an unsupported 3-cation-layer (010) slab cleaved from ferroelectric o-Hf0.5Zr0.5O2 (Pca21) (clean slab, c as the polar axis, Hf layers alternating with Zr layers) was studied in LDA on r²SCAN+rVV10 geometries (remark: not checked against measurements; it may have no barrier to the lower form; only metastable), where its surface formation energy (mean of both faces) equals 2.4 J/m², its ΔE vs. bulk monoclinic (P21/c) equals 1371.7 meV per cation and its magnitude of the vacuum-level step across the film equals 0.18 eV. An O atom (bonded to 2 Ga and 2 Zn at 1.89 to 2.32 Å) in amorphous In-Ga-Zn-O (In:Ga:Zn = 1:2:1) (melt-quench model no. 4, without defects) was studied in HSE06 on r²SCAN geometries (remark: such values missed their lab check; a learned potential made the glass), where its ¹⁷O quadrupolar coupling constant C_Q equals 3.02 MHz. Within r²SCAN+rVV10, Ag ad-cluster of 2 atoms on Al(111) (adsorbed without reacting with the surface) (remark: this method missed its lab check) is found to have an energy of the heaped or upright form less the flat-lying form of 1.32 eV. Within PBEsol ΔSCF on r²SCAN+rVV10 geometries, a Mg atom (in C6H18HfMgN3O; bonded to O and N, and to 2 O of the surface) of the adsorbed product of the step Mg-O-H* + Hf(NMe2)4 → Mg-O-Hf(NMe2)3* + HNMe2 (earlier: MgCp2 binds at O-H and loses Cp as CpH, then H2O replaces the grafted group's Cp with OH, releasing CpH) on α-cristobalite SiO2(101) surface with 4.9 single silanol groups per nm² (coverage 0.61 × 10¹⁴ cm⁻²) (remark: not checked against measurements; the product may have lower forms) is found to have a core-level Mg 2p3/2 binding-energy shift (relative to Mg bonded to 10 C in gaseous MgCp2) of -0.94 eV. gaseous NiF (name: nickel monofluoride) was studied in ωB97X-D3(BJ), where its Hirshfeld charge on Ni equals 0.40 e, its Hirshfeld charge on F equals -0.40 e, its Hirshfeld spin population on the Ni atom equals 0.99 and its Hirshfeld spin population on the F atom equals 0.01. Within transition-state theory on r²SCAN+rVV10, the reaction HfCp2Cl2 → Hf(C5H5)2Cl* + Cl* (HfCp2Cl2 = dichlorobis(cyclopentadienyl)hafnium) at a full inhibitor layer of acetylacetone (enol) (bound by Hacac → C5H7O2* + ½ H2; 2.5 per nm²) on bare ruthenium(0001) (surface cell area 1.57 nm², p = 10 Pa) (remark: not checked against measurements; from a constrained structure, not a true saddle; other bonds change too; the inhibitors move aside, over an unknown barrier; the product can fall back, so it assumes a further step that takes 1 s; the top may be a constrained point on the way into the layer; with estimated vibrations) is found to have a log₁₀ of the net reaction rate per surface site (s⁻¹) at 150 °C, side reactions ignored of -7.6, a log₁₀ of the net reaction rate per surface site (s⁻¹) at 250 °C, side reactions ignored of -8.9 and a log₁₀ of the net reaction rate per surface site (s⁻¹) at 350 °C, side reactions ignored of -9.8. decomposition of adsorbed Al(CH3)3Cl to adsorbed Al(CH3)2Cl and adsorbed CH3 on Al/Co-terminated CoAl(110) was studied in optB88-vdW//rev-vdW-DF2 (remark: this method puts whole depositions too far uphill), where its reaction energy at infinite separation of the adsorbed species equals -0.93 eV. Within r²SCAN+rVV10, atomic H adsorbed on fluorinated α-Al2O3(0001), with 15.3 bridging F per nm² (coverage of 0.73 × 10¹⁴ cm⁻²) is found to have a slab deformation energy of 0.00 eV, an interaction energy of the deformed adsorbate and surface of -0.04 eV, a nonlocal dispersion component of E_ads of -0.03 eV, a change in zero-point energy upon adsorption of 0.02 eV and a highest harmonic vibrational frequency of the adsorbate of 187 cm⁻¹. The vacancy–lithium complex (Va_O–Li_Zn) in Ga1 In1 O4 Zn1 (space group #10) (Ga and Zn ordered in rows, charge 0, spin 1/2, on the O site with 3 In and 1 Zn at a mean 2.12 Å, about Cs symmetry, nucleus: In with 5 O at 2.13 to 2.21 Å, 3.38 Å from the atom with the most spin, mean of 2 alike) was studied in PBEsol on HSE06 geometries (remark: this charge is never the stable one), where its indium-115 quadrupole coupling constant eQV_zz/h equals 217 MHz and its spin density integrated over the atom's Voronoi cell equals 0.112 electrons. the reaction MoH2Cp2* → MoHCp2* + H* on Mo(111) was studied in r²SCAN+rVV10//rev-vdW-DF2 (remark: this method puts whole depositions too far uphill), where its reaction energy at infinite separation of the adsorbed species equals -1.62 eV. a missing C atom near the interface of SiO2 on the polar faces of 4H-SiC (SiC side of interface 1 between Si-face 4H-SiC(0001) and SiO2, depth 1.3 Å, site with bonds to 4 Si) was studied in DFT (r2SCAN) (remark: one site in one model; the defect moves or rebonds away from this site; the same calculation in HSE06 missed its lab check), where its thermodynamic charge-state transition energy (+2/+1) measured from the valence band top of 4H-SiC equals 1.05 eV. the product complex of the gas-phase reaction Zr(N(CH3)2)4 + HOSiH2OSiH2OH → Zr(OSiH2OSiH2OH)(N(CH3)2)3 + HN(CH3)2 (singlet; path: proton relay through the neighboring OH; second reactant: a molecular model of a pair of neighbouring silanols; surface modeled: silica) was studied in PBE0-D3(BJ)//ωB97X-D3(BJ) (remark: not checked against measurements), where its ΔH_298 with respect to the isolated reactants equals -173.1 kJ mol⁻¹. Phosphorus at the silicon position in Hf1 O4 Si1 (space group #141) (q = -1, point group Cs) was studied in RPBE at r²SCAN's lattice, where its mean separation of the defect's phosphorus atom from 3 neighbouring oxygen atoms equals 1.594 Å. A Si dangling bond (backed by three Si, a model of the Pb1 centre) with added OH near the interface of Si4O5N2 on Si(001) (1.1 Å from interface 2 on the Si side) was studied in hybrid DFT (HSE06) (remark: one site in one model; the site was built around H, so may be tight; a lower structure may be missing; not checked against measurements), where its dissociation energy into the defect plus a free OH radical (positive if bound), charge 0 conserved equals 4.11 eV, its binding energy (positive if bound) relative to a free OH radical (Fermi level at the VBM of Si) equals 3.98 eV, its binding energy (positive if bound) relative to a free OH radical (Fermi level at mid-gap of Si) equals 4.11 eV and its binding energy (positive if bound) relative to a free OH radical (Fermi level at the CBM of Si) equals 4.11 eV. the activated complex for hydrogen diffusion into the silicon-terminated (011) face of PtSi (axes b < a < c, 1.3 H atoms/nm², between its most stable site on the surface and that up to 2.37 Å deep) was studied in rev-vdW-DF2, where its frozen-host vibration frequency of the hydrogen atom for the softer of its two modes transverse to the path equals 379 cm⁻¹ and its H local vibrational mode (LVM) frequency, higher of two normal to the migration path, host frozen equals 1129 cm⁻¹. Within rev-vdW-DF2, a vacancy of S beside a vacancy of S across the layer in free-standing monolayer GeS (puckered) (remark: depends on the cell's size; not checked against measurements) is found to have a neutral formation energy referenced to α-S of 3.58 eV, a formation energy of the neutral defect under Ge-rich conditions of 2.65 eV and a formation energy of the neutral defect under S-rich conditions of 3.58 eV.